Simulation summary

Task: estimate the HSE06 result for orthorhombic CaO₆Ta₂ [Pnma] (remark: without LO-TO splitting).
Answer: highest zone-center phonon frequency 922 cm⁻¹

Q: What does HSE06 give for monoclinic HfO₅Y₂ [C2/c] (remark: without LO-TO splitting)?
A: The highest zone-center phonon frequency is 719 cm⁻¹.